Calculated properties

compound & space group & system & functional & result \\
\hline
orthorhombic Ge3 Si1 Ta1 Zr1 & Pmm2 & 1 + 1 superlattice & BEEF-vdW & N(E) within ~0.4 eV of E_F 0.529 states/eV per atom \\
tetragonal Bi1 Mg2 Sb1 Sr2 & I4mm & 1 + 1 superlattice & r²SCAN & atomic volume 30.5 Å³ per atom \\